First-principles data

When MgAl2SnO6 (R3) is calculated with SevenNet-l3i5 (machine-learned potential) (remark: without LO-TO splitting), the highest Γ-point phonon frequency is 680 1/cm. When C24H12B2N4S4 (P-1) (at 1.5 GPa) is calculated with rVV10 (remark: without LO-TO splitting), the highest Γ-point phonon frequency is 3147 1/cm. When LaMn12 (I4/mmm) is calculated with PET-OMat-S (machine-learned potential) (remark: without LO-TO splitting), the highest Γ-point phonon frequency is 285 1/cm. We ran MACE-MPA-0 (machine-learned potential) on BaCa2CuSnSiO8 (P3) (remark: without LO-TO splitting) and found that its highest Γ-point phonon frequency is 869 1/cm. We ran PET-OMat-S (machine-learned potential) on Ca4MgIn3 (R-3m) (remark: without LO-TO splitting) and found that its highest Γ-point phonon frequency is 197 1/cm. When BaCdH4F8 (F222) is calculated with SevenNet-0+D3(BJ) (machine-learned potential) (remark: without LO-TO splitting), the highest Γ-point phonon frequency is 1574 1/cm. When Ta2SnO6 (C2/m) is calculated with MACE-MPA-0 (machine-learned potential) (remark: without LO-TO splitting), the highest Γ-point phonon frequency is 792 1/cm. We ran GGA-PBEsol on Mn2Li3Au3 (Pmmm) (remark: not the ground state; without LO-TO splitting) and found that its highest Γ-point phonon frequency is 415 1/cm. When WAlSe4 (Cmmm) is calculated with GGA-PBEsol (remark: without LO-TO splitting), the highest Γ-point phonon frequency is 352 1/cm. When Mn5FeCo4 (P4/mmm) is calculated with MEAM (force field) (remark: without LO-TO splitting), the highest Γ-point phonon frequency is 248 1/cm. When KBaBi (F-43m) is calculated with PET-MAD-S 1.6+D3(BJ) (machine-learned potential) (remark: without LO-TO splitting), the highest Γ-point phonon frequency is 115 1/cm. We ran PET-OMAD-S+D3(BJ) (machine-learned potential) on C6H7NO3 (P21/m) (remark: without LO-TO splitting) and found that its highest Γ-point phonon frequency is 3143 1/cm. We ran GGA-PBEsol on W2CoNiAl4 (P4mm) (remark: without LO-TO splitting) and found that its highest Γ-point phonon frequency is 373 1/cm. We ran HSE06+D3 on CH6BF4N3 (R3m) (remark: without LO-TO splitting) and found that its highest Γ-point phonon frequency is 3669 1/cm. When RbCuFeTe2 (I-4m2) is calculated with MACE-MPA-0 (machine-learned potential) (remark: not the ground state; without LO-TO splitting), the highest Γ-point phonon frequency is 185 1/cm. When La2Ru3CoIn4 (P-4m2) is calculated with GGA-PBEsol (remark: without LO-TO splitting), the highest Γ-point phonon frequency is 258 1/cm. We ran MEAM (force field) on Mn2Fe2Co3 (R3m) (remark: without LO-TO splitting) and found that its highest Γ-point phonon frequency is 376 1/cm. When Au5NiP (P4/mmm) is calculated with HSE (remark: without LO-TO splitting), the highest Γ-point phonon frequency is 190 1/cm. We ran PET-OMAD-S (machine-learned potential) on Au7Al (I4/mmm) (remark: without LO-TO splitting) and found that its highest Γ-point phonon frequency is 193 1/cm. When Mn2Ag3 (I4/mmm) is calculated with MACE-MPA-0 (machine-learned potential) (remark: not the ground state; without LO-TO splitting), the highest Γ-point phonon frequency is 180 1/cm. We ran GGA-PBEsol on Be2CuGaTe4 (I-42m) (remark: without LO-TO splitting) and found that its highest Γ-point phonon frequency is 470 1/cm. We ran GGA-PBEsol on NaSc2BiO6 (R3) (remark: without LO-TO splitting) and found that its highest Γ-point phonon frequency is 646 1/cm. We ran SevenNet-0 (machine-learned potential) on TiPtNiHg (I-4m2) (remark: doubtful: it relaxed to a cell whose proportions differ from the given one's by over 8%; without LO-TO splitting) and found that its highest Γ-point phonon frequency is 158 1/cm. When HfIr6Ge6 (P6/mmm) is calculated with GGA-PBEsol (remark: without LO-TO splitting), the highest Γ-point phonon frequency is 310 1/cm. We ran PET-OMAD-S+D3(BJ) (machine-learned potential) on LiInGeS4 (I-4) (remark: without LO-TO splitting) and found that its highest Γ-point phonon frequency is 414 1/cm. We ran GGA-PBEsol on Sc5RuAg4 (P4/mmm) (remark: without LO-TO splitting) and found that its highest Γ-point phonon frequency is 293 1/cm. When FeCo4Ni3 (Pmm2) is calculated with r²SCAN (remark: without LO-TO splitting), the highest Γ-point phonon frequency is 290 1/cm. We ran GFN1-xTB (tight binding) on a two-dimensional (2D) nanosheet of WS2 (tungsten disulfide) (remark: without LO-TO splitting) and found that its highest Γ-point phonon frequency is 450 1/cm. When Ta3HgN (Cmcm) is calculated with MACE-MPA-0 (machine-learned potential) (remark: without LO-TO splitting), the highest Γ-point phonon frequency is 490 1/cm. When Ga13C2 (R-3m) is calculated with GGA-PBEsol (remark: without LO-TO splitting), the highest Γ-point phonon frequency is 724 1/cm. When CuNbSe3 (R-3) is calculated with MACE-MPA-0 (machine-learned potential) (remark: without LO-TO splitting), the highest Γ-point phonon frequency is 194 1/cm. We ran PET-OMat-S (machine-learned potential) on Eu2CuAu3Si4 (C222) (remark: without LO-TO splitting) and found that its highest Γ-point phonon frequency is 422 1/cm.